Calculated properties

Si(100)-(2×1) with H-Si-Si-H surface dimers (one H per dimer atom), reaction HfI4 → HfI3* + I* (opening one of the surface's Si-Si bonds), 1.18 nm² supercell, gas pressure 10 Pa
functional: transition-state theory on optB88-vdW//r²SCAN+rVV10
remark: r2SCAN+rVV10 missed its lab check on sticking probabilities; a lower path may exist; with estimated vibrations
log10[k(250 °C)/s⁻¹] for the adsorbed precursor state reacting: -9.9

Cu in #225, exchange of a solute Pt atom with a neighboring Cu vacancy, jump vector (0, 0.5, 0.5) in fractional coordinates, jump length 2.53 Å
functional: RPBE + a wind-force scattering model
remark: the same calculation in r2SCAN missed its lab check
electromigration wind-force coefficient K, Z*_wind × ρ, with j parallel to the jump vector (negative = force in the direction of electron flow): -214 μΩ-cm